Simulation summary

Task: estimate the r²SCAN result for Ni substituting for Si at an undissociated 60° dislocation in Si (space group Fd3̄m, No. 227) (Burgers vector 1/2⟨110⟩, line along ⟨110⟩, glide plane (111), core structure: glide set, with a 5/7 ring and its core atoms paired along the line, one defect per 15.4 Å of line).
Answer: Ni nearest-neighbour distance at the dislocation core (q = 0) 2.21 Å, Löwdin charge on Ni at the dislocation core in charge state 0 0.49 e, distance r from the core center, most stable site, charge state 0 2.6 Å and excess Voronoi volume, in the undecorated dislocation core, of the lowest-energy site for defect charge 0 -0.3 %

Q: What does GGA-PBEsol give for Ni solute substituting for Pt at the 60° dislocation with Burgers vector 1/2⟨110⟩ in Pt (space group Fm3̄m, No. 225) (1/2⟨110⟩(111) slip system, dislocation line along ⟨110⟩, one defect every 8.3 Å along the dislocation)?
A: The nearest-neighbor distance of Ni at the dislocation core is 2.52 Å, the Löwdin charge on Ni at the dislocation core is 0.36 e, the lowest-energy site to core center distance is 0.5 Å and the Voronoi excess volume of its most favourable core site before segregation is -1.1 %.